First-principles data

[r²SCAN] C₄ReW₃ [P6̄m2, hexagonal], partner: Ni(001): r2SCAN work of adhesion to Ni(001) = 4.71 J/m^2
[r²SCAN] C₂MoW [P6̄m2, hexagonal], partner: Ni(001): r2SCAN work of adhesion to Ni(001) = 4.71 J/m^2